Computed values

LDA gives Y<sub>9</sub>ScIn<sub>2</sub>N<sub>12</sub> (space group C2/m) (remark: doubtful: it includes the strain energy of another functional's geometry) an energy of mixing from Y3ScN4 and Y3InN4 in the R-3m structure of 8.827 meV/atom.